First-principles data

| formula | symmetry | case | functional | remark | result |
|---|---|---|---|---|---|
| NbRhSi | Pnma, No. 62 | substitutional Co impurity at the Rh site, 1 in 8 | GAM | doubtful: it includes the strain energy of another functional's geometry | substitution energy 0.65 eV |
| MgHgZn₂S₄ | I4̄2m, No. 121 | substitutional Sb impurity at the S site, 1 in 16 | HSE06 hybrid DFT | doubtful | net spin moment of the cell 0.000 μB; largest spin moment on one atom 0.001 μB |
| RhPt₂Ni₅ | I4/mmm, No. 139 | - | MACE-MPA-0 (machine-learned potential) | - | bulk modulus 220 GPa |
| SnSi₆C(010) | Cm, No. 8 | 5.5 Å film | PET-OMat-S (machine-learned potential) | - | surface energy 0.98 J/m² |
| MgRhPdGa | F4̄3m, No. 216 | neutral missing Rh atom, 32-atom cell, from the pure elements | r2SCAN meta-GGA | - | defect formation energy 1.11 eV |
| K2NiF4-type Ca₂SiO₄ | I4/mmm, No. 139 | substitutional Mo impurity at the Si site, 1 in 5 | GGA-PBEsol | - | net spin moment of the cell 2 μB; largest spin moment on one atom 1.065 μB |
| EuCu3Mn4O12 | Im-3 | Bi substituting for Mn, 1 in 8 | r2SCAN meta-GGA | not the ground state; doubtful | substitution energy 4.20 eV |
| 1T-TaS₂ | - | substitutional Zn impurity at the Ta site, 11.1% Zn | r2SCAN+D3(BJ) | - | density of states within about 0.4 eV of the Fermi level 0.376 states/eV per atom |
| Nb₅Mn(110) | P4/mmm, No. 123 | 9.0 Å film | r2SCAN meta-GGA | - | mean distance to the nearest neighbour 2.635 Å; distance between the film's outermost nuclei 6.851 Å; shortest distance between two atoms 2.434 Å |
| Ga₂SeS | Imm2, No. 44 | nanosheet, 1 layer | rev-vdW-DF2 | - | mean electron mass 0.20 electron masses |
| CuGe₄ | P3₁21, No. 152 | - | r2SCAN+rVV10 | - | density of states within about 0.4 eV of the Fermi level 0.389 states/eV per atom |
| PtCu₂ | P3̄m1, No. 164 | - | rVV10 | - | density of states within about 0.2 eV of the Fermi level 0.370 states/eV per atom |
| MnFeAl₂(110) | Fm3̄m, No. 225 | 6.1 Å film | WC | - | net moment 1.03 μB per atom |
| Hf₆TiC₅N₂ | Cm, No. 8 | neutral missing Hf atom (site 4 of 6), 42-atom cell, from the pure elements | HSE06 hybrid DFT | doubtful: it includes the strain energy of another functional's geometry | defect formation energy 9.63 eV |
| TiNbGe | P4/nmm, No. 129 | - | r2SCAN meta-GGA | - | lattice constant a 3.649 Å; lattice constant c 7.364 Å; density 7.229 g/cm³; mean distance to the nearest neighbour 2.647 Å; shortest distance between two atoms 2.580 Å |
| MgTe | R3m, No. 160 | substitutional As impurity at the Te site (site 1 of 3), 1 in 21 | GGA-PBEsol | doubtful | substitution energy 2.12 eV |